Calculated properties

We ran WC on PbB2Te4 (I422) and found that its hole mass (harmonic mean over directions) is 0.308 m_e and its elastic constant C33 is 115.6 GPa. When ordered MgGe₀.₅Sn₁.₅O₃ (Cm) is calculated with MGGAC, the hole mass (harmonic mean over directions) is 1.381 m_e.